DFT results

At the PBEsol level, Sc incorporated on the Ti sublattice in TiMo3 (#225) (1 in 8) shows a density of states within about 0.4 eV of the Fermi level of 0.817 states/eV per atom.
According to optPBE-vdW, As incorporated on the Fe sublattice (next to 4 Fe and 4 Ga) in D03 Fe3Ga (#225) (1 in 24) has a density of states within about 0.4 eV of the Fermi level of 0.912 states/eV per atom, a spin polarisation near the Fermi level of -37.48 % and a largest spin moment on one atom of 2.402 μB.
According to HSE06, a neutral Se vacancy in Sc2SeS (P63/mmc) (32-atom cell) (remark: doubtful: the average over energy may be far from the value at the Fermi level itself, and can even change the other way) has a density of states within about 0.4 eV of the Fermi level of 0.338 states/eV per atom.
At the r2SCAN+SOC level, Ti incorporated on the Sb sublattice in famatinite (Cu3SbS4) (1 in 4) shows a density of states within about 0.4 eV of the Fermi level of 0.396 states/eV per atom.
At the r²SCAN level, La incorporated on the Ba sublattice in Ba2Au4Ga3Sb (#21) (1 in 6) shows a density of states within about 0.4 eV of the Fermi level of 0.479 states/eV per atom.
At the HSE06 level, Sc6Te2Se (#12) shows a density of states within about 0.4 eV of the Fermi level of 0.568 states/eV per atom.
According to r²SCAN, Sb incorporated on the Pt sublattice in A15 V3Pt (#223) (1 in 8) has a density of states within about 0.4 eV of the Fermi level of 1.040 states/eV per atom.
At the HSE06 level, a neutral Rh antisite on the Zn site in NbRhPtZn (#119) (32-atom cell) shows a density of states within about 0.4 eV of the Fermi level of 0.273 states/eV per atom.
At the r2SCAN+SOC level, La2Zn3Al6 (#157) shows a density of states within about 0.4 eV of the Fermi level of 0.270 states/eV per atom.
At the r²SCAN level, neutral interstitial O in La14InAl (#123) (32-atom cell) shows a density of states within about 0.4 eV of the Fermi level of 1.267 states/eV per atom.
At the LDA level, neutral interstitial C in Ti5Si3 (#140) (32-atom cell) shows a density of states within about 0.4 eV of the Fermi level of 0.970 states/eV per atom.
At the HSE06 level, Ca3Sn5 (#63) shows a density of states within about 0.4 eV of the Fermi level of 0.325 states/eV per atom.